Calculated properties

Compound, System, Functional, Minimum titanium–fluorine Wiberg bond index, Maximum Ti–F Wiberg bond index, Titanium–hydroxo Wiberg bond order (WBO), Lowest Ti–H2O bond order (Wiberg), Maximum Ti–OH₂ Wiberg bond index
aqueous [TiF3(OH)(H2O)2]⁻, "octahedral, doublet", ωB97M-V/SMD//B3LYP-D4 with no outer waters, 0.52, 0.58, 0.65, 0.19, 0.21